We ran r2SCAN+SOC on the (10-10) face of rhombohedral CaScSe2 (#166) (film 3.4 angstroms in thickness) and found that its density of states within about 0.2 eV of the Fermi level is 0.764 states/eV per atom. We ran r²SCAN on a slab model of the (110) surface of TiNbO4 (t_film ≈ 7 Å, surface ∥ parent {100}_tet) and found that its density of states within about 0.2 eV of the Fermi level is 0.275 states/eV per atom. We ran HISS on VPtGa (I4mm) and found that its density of states within about 0.2 eV of the Fermi level is 0.505 states/eV per atom and its mean Fermi velocity is 3.041 10⁵ m/s. We ran r²SCAN on the (010) face of monoclinic Ge3Se4 (#12) (film 9.3 angstroms in thickness) and found that its density of states within about 0.2 eV of the Fermi level is 0.284 states/eV per atom. When a (010) film of V2FePt3 (about 11 Å thick ({110} on the underlying tetragonal axes), with Ni for the outermost Pt) is calculated with GGA-PBEsol (remark: doubtful), the density of states within about 0.2 eV of the Fermi level is 1.112 states/eV per atom, the spin polarisation near the Fermi level is -25.31 % and the largest spin moment on one atom is 2.081 μB. When orthorhombic La2Ni2Ga (#65) is calculated with HSEsol+SOC, the density of states within about 0.2 eV of the Fermi level is 0.549 states/eV per atom. When the (001) face of TiNiSi-type YPdAl (film 7.7 angstroms in thickness) is calculated with r2SCAN+D3(BJ)-ATM, the density of states within about 0.2 eV of the Fermi level is 0.739 states/eV per atom. We ran GGA-PBEsol on the (101) face of tetragonal RhPdBi4 (#123) (film 7.7 angstroms in thickness) and found that its density of states within about 0.2 eV of the Fermi level is 0.537 states/eV per atom. When a slab model of the (10-10) surface of Ti6NiAs2 (roughly 12 angstroms thick, using the ordered phase's crystallographic axes, outermost titanium atoms replaced by niobium) is calculated with r²SCAN, the density of states within about 0.2 eV of the Fermi level is 0.989 states/eV per atom. We ran LDA on the (010) face of orthorhombic TiCoP (#62) (film 5.3 angstroms in thickness) and found that its density of states within about 0.2 eV of the Fermi level is 0.952 states/eV per atom. We ran r²SCAN on the (100) surface of Ga2Al3O8 (C2/m) (9.0 Å film) and found that its density of states within about 0.2 eV of the Fermi level is 0.599 states/eV per atom. We ran HSE on tetragonal Ti2MoCu (#123) and found that its density of states within about 0.2 eV of the Fermi level is 0.756 states/eV per atom and its mean Fermi velocity is 4.174 10⁵ m/s.